First-principles data

| crystal | symmetry | method | modulus of rigidity (G) [GPa] | elastic modulus (E) [GPa] | Poisson coefficient | density [g/cm3] | bulk modulus of elasticity [GPa] | universal elastic anisotropy index |
|---|---|---|---|---|---|---|---|---|
| HfZr3C4 | Pm-3m | r2SCAN meta-GGA | 177 | 425 | 0.20 | 8.03 | 234 | 0.01 |
| Sr4PdPt | P4/mmm | r2SCAN meta-GGA | 12.8 | 34.0 | 0.33 | 5.34 | 33.4 | 5.1 |